DFT-LDA gives the (101) surface of V3WRe5Al (I4/mmm) a surface energy of 3.58 J/m². r2SCAN meta-GGA predicts that the (1 1 2) Zr2Fe3Ni surface (Pmma) has a surface energy of 2.35 J/m². r2SCAN+U+rVV10 predicts that the (1 -1 0) surface plane of Ni(NO3)2 (nickel nitrate) (P-1) has a surface energy of 0.31 J/m². r2SCAN meta-GGA gives the (1 1 0) Nb4Os4SnSb3 surface (P-43m) a surface energy of 2.04 J/m². r2SCAN meta-GGA predicts that the (1 0 0) Sr16Bi7PdPtSc7O48 surface (P-1) (remark: may be polar) has a surface energy of 1.29 J/m². r2SCAN meta-GGA gives the (1 -1 2) Mg5Ta4O15 surface (P1) a surface energy of 1.35 J/m². r2SCAN meta-GGA predicts that the (0 1 7) Ac3Cu4Ge4 surface (Immm) has a surface energy of 0.98 J/m². r2SCAN meta-GGA predicts that the (11-23) Hf2TaW3 surface (R-3m) has a surface energy of 2.98 J/m². r2SCAN meta-GGA gives the (0001) AgNb3S6 surface (P63/mcm) (alternate slab termination) a surface energy of 0.36 J/m². r2SCAN+rVV10 predicts that the (01-18) surface of CdAlSbTe (R3m) has a surface energy of 0.55 J/m². DFT (PBEsol) gives the (1 0 0) KAg3GaTa3O12 surface (P21/m) a surface energy of 0.71 J/m². r2SCAN+rVV10 predicts that the (2 1 3) surface plane of RbReO4 (rubidium perrhenate) (I41/a) has a surface energy of 0.34 J/m². r2SCAN meta-GGA predicts that the (1 2 0) GaAl3N4 surface (Pmn21) has a surface energy of 2.32 J/m². DFT (PBEsol) predicts that the (110) surface of CaZr2N3 (I4/mmm) has a surface energy of 1.08 J/m². r2SCAN meta-GGA gives the (2 1 0) V2Ga5 surface (P4/mbm) a surface energy of 1.43 J/m². r2SCAN meta-GGA gives the (110) surface of CaCdHfS4 (P4122) (remark: may be polar) a surface energy of 0.70 J/m².